Simulation summary

compound; functional; remark; electronic contribution to the reaction energy [eV]; free energy of reaction, ΔGr, at 200 °C and a partial pressure of 1 bar for each gas [eV]; free energy of reaction, ΔGr, at 300 °C and a partial pressure of 1 bar for each gas [eV]; free energy of reaction, ΔGr, at 400 °C and a partial pressure of 1 bar for each gas [eV]
the reaction Rh(CH2CHCH2)(CO)2(g) + 1/2 CH3OH(g) → Rh(s) + CH3CHCH2(g) + 1/2 HCHO(g) + 2 CO(g); rev-vdW-DF2; this method missed its lab check, putting depositions too far uphill; 1.24; -0.25; -0.53; -0.81